DFT results

Within r2SCAN, Zr₂SnC MAX phase is found to have a free-carrier plasma frequency of 4.9 eV, a r.m.s. band velocity at the Fermi level of 0.69 ×10⁶ m/s, a spin-summed Fermi-level DOS of 0.36 per eV per atom, an Eliashberg coupling constant λ of 0.35, a λ_tr of 0.40 and a median phonon energy weighted by α_tr²F(ω)/ω of 18 meV.
Within r2SCAN, SrHfGeO₅ (C2/c) (at T = 600 K) is found to have a third-order force as a percentage of the second-order force for classical thermal displacements of 22, a four-phonon scattering as a percentage of all scattering of heat-carrying phonons of 24 and a percent of lattice heat conduction due to interband phonon tunneling of 37.
Within PBEsol + spin-orbit coupling, BaRh₂Sn₂ (I4/mmm) is found to have a free-carrier plasma frequency of 3.4 eV, a r.m.s. band velocity at the Fermi level of 0.52 ×10⁶ m/s, a spin-summed Fermi-level DOS of 0.38 per eV per atom, an Eliashberg coupling constant λ of 0.29, a λ_tr of 0.28 and a median phonon energy weighted by α_tr²F(ω)/ω of 8.2 meV.
Valence-band holes in BaNb₂O₆ (Pmma) was studied in HSE06 + spin-orbit coupling, where its maximum S²σ/τ at 300 K equals 18 ×10¹⁰ W/(m K² s), its maximum S²σ/τ at 600 K equals 31 ×10¹⁰ W/(m K² s) and its maximum S²σ/τ at 900 K equals 41 ×10¹⁰ W/(m K² s).